Computed values

r2SCAN gives the sulfur-gallium pair (S_O–Ga_Zn) in wurtzite ZnO (P63mc, No. 186) a pair binding energy (isolated defects minus complex) for (Ga_Zn-S_O)• formed from Ga_Zn• + S_O× of -0.19 eV.